When O segregated at the Σ5 (210)[001] symmetric tilt grain boundary in bcc Mo (one solute per 0.89 nm² of boundary area) is calculated with r²SCAN (remark: only its sign was checked against measurements), the ΔW_sep per solute atom (Rice-Wang), solute at the most stable site of either fracture surface, negative for embrittlement is -2.23 eV and the W_sep(segregated) − W_sep(clean), solute at the lowest-energy site on either fracture surface is -0.40 J/m².